* Y$_8$C$_4$Bi (C2/m), neutral C-site vacancy (site 1 of 2), periodic cell with 26 atoms: OFR2 electronic density of states near the Fermi level (within about 0.4 eV) 0.824 states/eV per atom
* Au$_7$AgIn$_6$Sn$_2$ (Pmm2), neutral Au-on-In antisite defect (site 4 of 4), periodic cell with 32 atoms: r2SCAN avg. 1NN radial relaxation around the defect (+ outward, − inward) -0.019 Å, largest displacement magnitude among host-lattice atoms 0.473 Å
* Au$_3$In$_4$ (I-43d), Hg atom occupying an Au lattice site, site fraction 1/12: PBEsol electronic density of states near the Fermi level (within about 0.4 eV) 0.320 states/eV per atom
* wurtzite InAs (P6$_3$mc): LDA computed energy gap between occupied and unoccupied states 0.000 eV
* CoPt4 (I4/mmm), neutral Pt vacancy (next to 12 Pt), 25-atom cell: PBEsol electronic density of states near the Fermi level (within about 0.4 eV) 1.241 states/eV per atom, spin polarization P close to the Fermi level -18.49 %, total magnetization of the cell 13.89 Bohr magnetons, maximum site-projected spin moment 1.988 Bohr magnetons
* Rh3Al (I4/mmm): BEEF-vdW electronic density of states near the Fermi level (within about 0.2 eV) 0.884 states/eV per atom, Fermi-surface average of v$_F$ 2.112 10⁵ m/s
* V2Ga, (110) film, about 11 Å thick, with Ge for the outermost Ga: PBEsol net spin moment 0.2 μ_B/atom
* GeGa2O4 (Ama2), Al substituting for Ga, 1 in 12: PBEsol energy of substitution -2.8 eV
* Pt$_2$AuAg$_8$ (C2/m): WC computed electronic band gap 0.0 eV
* ordered Cd$_{0.8}$Zn$_{0.2}$S$_{0.8}$Se$_{0.2}$ (Imm2): r2SCAN computed minimum vertical band gap 1.459 eV
* Si, Cl substitutional, site fraction 1/32: HSE06 computed energy gap between occupied and unoccupied states 0.000 eV, total magnetization of the cell 1 Bohr magnetons, maximum site-projected spin moment 0.090 Bohr magnetons
* GeSSe (Pmm2), sheet, 1 layer: rVV10 cleavage energy 0.3 J m-2